Simulation summary

Calculations on BaBiPd2Sn (space group P21/m, monoclinic) with r²SCAN+rVV10 yield a formation energy of -0.74 eV per atom.
Calculations on Hg4SSe2Te (space group I-42m, tetragonal) with r²SCAN+rVV10 yield a formation energy of -0.20 eV per atom.
Calculations on Ir2La3PdSn3 (space group P-62m, hexagonal) with DFT-r2SCAN yield a formation energy of -0.90 eV per atom.
Calculations on InNb2Ti3 (space group P4/mmm, tetragonal) with DFT-r2SCAN yield a formation energy of -0.09 eV per atom.
Calculations on Ga5In4 (space group I4/mmm, tetragonal) with DFT-r2SCAN yield a formation energy of 0.10 eV per atom.
Calculations on GaNi12Si3 (space group P4/mmm, tetragonal) with DFT-r2SCAN yield a formation energy of -0.40 eV per atom.
Calculations on Hf8ORh2 (space group C2/m, monoclinic) with DFT-r2SCAN yield a formation energy of -0.84 eV per atom.
Calculations on HfTiB4 (space group P6/mmm) with DFT-r2SCAN yield a formation energy of -1.08 eV per atom.